| Crystal | Space group | System | Theory | Remark | Theoretical E$_{gap}$ [eV] |
|---|---|---|---|---|---|
| PdHF$_6$ | C2/m, no. 12 | ε$_{biax}$ = -1.5% in the (001) plane | PBEsol+DMFT | - | 0.00 |
| CsTlMg2Sb2 | P-3m1 | - | N12-SX | - | 0.49 |
| C$_{14}$H$_{14}$N$_4$O$_4$ | P-1, no. 2 | P = 2 GPa | HSE06+D3 | - | 3.08 |
| hemusite (Cu$_6$SnMoS$_8$) | - | strained +3.6% in shear between [110] and [001] | GLLB-SC | - | 1.46 |
| Cr$_4$Ru | I4/m, no. 87 | - | PBEsol+DMFT | - | 0.00 |
| Cs$_3$NbO$_4$ | Imm2, no. 44 | ε$_{biax}$ = +0.75% in the (001) plane | vdW-DF3-opt2 | - | 3.20 |
| Mo$_2$W$_2$S$_5$Te$_3$ | P3m1, no. 156 | - | optB88-vdW | - | 0.00 |
| B2 TiAu | Pm-3m | at 5 GPa | HSE06 hybrid DFT | - | 0.00 |
| KLaHf$_2$O$_6$ | P4/mmm, no. 123 | at the lattice parameters of KLaTi$_2$O$_6$ | DFT-LDA | - | 3.45 |
| ordered Ta$_{1.5}$Nb$_{0.5}$O$_5$ | P1, no. 1 | - | HSE06 hybrid DFT | - | 4.44 |
| Z-phase TaCrN | - | - | optB88-vdW | - | 0.00 |
| Sr$_2$ScTaO$_6$ | P4/mmm, no. 123 | - | PBEsol0 | - | 3.28 |
| C2H2N2S2 | Pbca | at 3 GPa | HSE06+D3(BJ) | doubtful: the cells may differ in a second way, such as a distortion that only some of them made, so their differences needn't come from the stated change | 3.72 |
| MnFe$_2$Al | I4/mmm, no. 139 | - | HSE06 hybrid DFT | doubtful: the run may have ended in a false, metastable or unconverged electronic or spin state | 0.00 |
| ScGeSbSe$_4$ | R3m, no. 160 | - | rev-vdW-DF2 | doubtful: the gap is so narrow that the bands may be crossed or inverted | 0.03 |
| SrYCuS2Se | Cmcm | - | SCAN0 | - | 3.03 |
| C8H5NiS5 | P21 | at 1.5 GPa | HSE06+D3(BJ) | - | 1.09 |
| IrCo$_3$Ni | Imm2, no. 44 | ε$_{biax}$ = -1% in the (010) plane | HSE06 hybrid DFT | - | 0.00 |
| Y$_2$FeNiGe$_4$ | Amm2, no. 38 | - | vdW-DF2 | - | 0.00 |
| Sr$_2$CaBr$_6$ | C2/m, no. 12 | +1.5% strain applied along the [001] axis | r²SCAN0 | - | 6.50 |
| Hf$_2$ZrVN$_4$ | Pmmm, no. 47 | P = 12 GPa | HSE06 hybrid DFT | - | 0.00 |
| Hf$_5$ZrZn$_2$O$_2$ | Amm2, no. 38 | P = 16 GPa | DFT (PBEsol) | - | 0.00 |
| Fe$_4$Ti$_3$Si | Im-3m, no. 229 | P = 15 GPa | PBEsol+DMFT | - | 0.00 |
| SrNiTeO$_6$ | P312, no. 149 | - | evGW0@r²SCAN | - | 3.54 |
| RbIF | I4/mmm, no. 139 | - | WC | - | 1.20 |
| Ti$_2$Cu$_3$ | I4/mmm, no. 139 | ε$_{biax}$ = +1% in the (001) plane | HISS | - | 0.00 |
| Ba$_4$N$_2$BrI | R-3m, no. 166 | - | r²SCAN-L | - | 1.21 |
| Ca3SO6 | R-3 | on the lattice of Ca3SeO6 | HSE06 hybrid DFT | - | 5.35 |
| Fe$_7$Pb$_7$F$_{34}$ | C2/m, no. 12 | - | PBEsol0 | not the ground state | 2.11 |
| Sr$_5$Ca | P4/mmm, no. 123 | - | HSE06 hybrid DFT | - | 0.00 |
| BaOsF$_6$ | R-3m, no. 166 | - | B3LYP | - | 2.30 |
| Si$_2$H$_2$Cl$_4$ | P2$_1$/c, no. 14 | - | LDA (VWN) | - | 4.30 |